First-principles data

Sr3ZrSn2O9 (space group Cmmm), lattice fixed to that of Ba3ZrSn2O9 / HSE06@PBE / calculated band gap 3.33 eV
rock-salt cesium chloride, uniaxial strain ε = -0.5% along [111] / GW (G₀W₀@PBE) / calculated band gap 7.59 eV; vs experiment: unstrained CsCl (CsCl type, Pm-3m): band gap = 8.3 eV (mostly low-temperature values)
In4GaAlAs6 (space group Cm), at a pressure of 3 GPa / RPBE / calculated band gap 0.40 eV
orthorhombic tridymite (SiO2) (space group C2221) / revPBE / calculated band gap 5.83 eV; vs experiment: SiO2 (phase not stated): band gap = 9.0 eV (300 K)
GeF2 (germanium difluoride) (space group Pnma), -1.5% (010) biaxial strain / PBE0@PBE / calculated band gap 6.02 eV
NaLaZr2O6 (space group Cmmm) / revPBE / calculated band gap 2.59 eV
CuSnO2 (space group Pmm2) / rev-vdW-DF2 / calculated band gap 0.00 eV
Al6Sb5As (space group Pm) / RPBE / calculated band gap 0.83 eV
Al3PAs2 (space group P3m1) / rSCAN / calculated band gap 1.75 eV
HfZr2NbN4 (space group R3m) / r2SCAN / calculated band gap 0.00 eV
NiPd2Zn (space group P4/mmm), on the lattice of NiCu2Zn / PBE / calculated band gap 0.00 eV
WMoO6 (space group P4cc), at a pressure of 5 GPa / HSE06@PBE / calculated band gap 2.56 eV